Calculations on Hf₄Ga₂C₃ (No. 164) with r²SCAN yield a magnetic moment per atom of 0.00 μB per atom. With our DFT code (r2SCAN), we obtain for SnS:Na,Pb ([Na] = 10^19.43 cm⁻³, [Pb] = 10^19.4 cm⁻³) grown at 300 °C with anion share 1 a log₁₀(p/cm⁻³) of 19.59, a log₁₀ solid solubility (cm⁻³) of 20.09 and a thermodynamic supersaturation of -0.168 eV. Calculations on AcInTe2 (Fm-3m) with r2SCAN+rVV10 yield an atomic volume of 32.6 Å3/atom. With our DFT code (PBEsol), we obtain for Si: silicon with 1 Cu and 2 H added, and 1 Si removed, in charge state −1, structure 0f42e2 an E − E_start of -0.49 eV. Calculations on Yb (No. 225) with r2SCAN+rVV10 yield a formation energy from the elements of 0.00 eV/atom. Calculations on TlCuZr2Se4 (R3m) with r²SCAN yield a magnetic moment per atom of 0.00 μB per atom. With r²SCAN, we obtain for Ta₂B (111) (No. 63) a surface formation energy of 3.11 J/m^2. Calculations on Tl₂MoS₄ (No. 121) with r2SCAN+rVV10 yield a formation energy from the elements of -0.54 eV/atom. Calculations on HfNF (Fmmm) with r2SCAN+rVV10 yield a calculated bandgap energy of 2.23 eV. Calculations on Ge–42% Si alloy with Ga and Sn concentrations of 10^20.2 and 10^20 cm⁻³ respectively, grown at 900 °C and a hydrogen partial pressure of 10^0 bar with VASP (PBEsol with hybrid band edges) yield a log₁₀(p/cm⁻³) of 20.20, an acceptor depth of 0.0228 eV, a log₁₀ solid solubility (cm⁻³) of 20.33 and a thermodynamic supersaturation of -0.0729 eV. Calculations on ThP₂ (311) (No. 225) with r2SCAN+rVV10 yield a vacuum work function of 3.44 eV. With VASP (PBEsol), we obtain for BP (dopant: Be, doping density: 10^19/cm³, growth: 975 °C at anion share 0.5) a log₁₀(p/cm⁻³) of 18.87, an acceptor depth of 0.0710 eV, a log₁₀ solid solubility (cm⁻³) of 19.27 and a thermodynamic supersaturation of -0.118 eV. Calculations on CuAlS2 (P-4m2) with HSE06+D3 yield a formation energy ΔEcp relative to the most competing phases of 14 meV atom⁻¹. With HSE (33% exact exchange) with charged-cell correction, we obtain for GaAs grown in a hydrogen ambient (10^−1 bar, 475 °C, anion share 0.7) with Zn at a doping level of 10^19.6 cm⁻³ and given a post-growth anneal at 475 °C an acceptor depth of 0.0236 eV. With HSE, we obtain for alpha-GeTe (R3m) a calculated minimum vertical gap between the valence and conduction bands of 1.09 eV. With GGA-PBE, we obtain for CoO₂ (No. 164) a calculated bandgap energy of 0.00 eV. Calculations on vacancy-ordered double perovskite Cs₂SnCl₆ (No. 225) with r2SCAN+rVV10 yield an electron density-of-states effective mass of 0.55 m_e, a lightest principal electron mass of 0.57 m_e, a largest principal value of the conduction-band effective mass tensor of 0.57 m_e, a CB to CB+1 separation ΔE at the CBM k-point of 3.90 eV, a DOS effective mass md* for holes of 8.72 m_e and a smallest principal effective mass of holes of 2.47 m_e. Calculations on Th3N2S2F2 (I4mm) with vdW-DF3-opt2 yield an atomic volume of 17.7 Å3/atom. Calculations on K₄ZnO₃ (No. 9) with r²SCAN yield an atomic volume of 19.4 Å3/atom. With our DFT code (LDA), we obtain for ⅓ Br + ⅓ N + ⅓ OH on Ge(111) at +2.5% strain a grafting energy of 0.956 eV per site, an IP of 5.63 eV and an electron affinity χs of 5.63 eV. Calculations on Hf₂CuCd (No. 99) with r²SCAN yield a crystal density of 11.67 g/cm³, a formation energy ΔEcp relative to the most competing phases of 21 meV atom⁻¹, a cohesive energy per atom of 4.58 eV/atom and a D(EF) of 0.22 per eV per atom. With r2SCAN+D4, we obtain for Lu₂HfO₄I₂ (No. 139) a crystal density of 8.47 g/cm³ and a formation energy ΔEcp relative to the most competing phases of 67 meV atom⁻¹. Calculations on the (211) surface of Th (Im-3m) with r²SCAN yield a surface formation energy of 1.06 J/m^2. With our DFT code (PBEsol), we obtain for SiC: 4H-SiC with 3 C added, in charge state +1, structure 4235ee an E − E_start of -1.16 eV. Calculations on ordered Ga₀.₅Al₀.₅Sb (No. 115) with r2SCAN+rVV10 yield a crystal density of 4.90 g/cm³, a formation energy ΔEcp relative to the most competing phases of 4 meV atom⁻¹ and a cohesive energy per atom of 3.31 eV/atom. Calculations on Cu₂O grown in a hydrogen ambient (10^0 bar, 910 °C, anion share 1) with Na at a doping level of 10^18 cm⁻³ and given a post-growth anneal at 600 °C with HSE06 defect energies in mass-action equilibrium (remark: hydrogen from H2 or its compound with the anion, whichever gives it the lower chemical potential) yield a log₁₀(compensating charge density/cm⁻³) of 14.33. With r²SCAN, we obtain for ThW₂O₈ (No. 87) a magnetic moment per atom of 0.00 μB per atom. Calculations on BaBe₃O₄H (No. 31) with G0W0 from r2SCAN yield a min. Eg^dir (G0W0, r2SCAN start) of 7.08 eV and a minimum direct gap minus fundamental gap from G0W0 on top of r2SCAN of 0.13 eV. With r2SCAN+rVV10, we obtain for CuThNSe (No. 166) an atomic volume of 18.3 Å3/atom. With band alignment in G0W0 (on r2SCAN's bands), we obtain for PdS₆Cl₂ (100) (No. 14) a G0W0 ionization potential of the most stable surface of 7.78 eV and a G0W0 electron affinity of 4.48 eV. Calculations on Tl₂Zn₃S₄ (No. 115) with HSE yield a calculated bandgap energy of 1.55 eV. Calculations on BaMo₃P₃ (10-10) (No. 176) with GGA-PBE yield a surface formation energy of 0.27 J/m^2.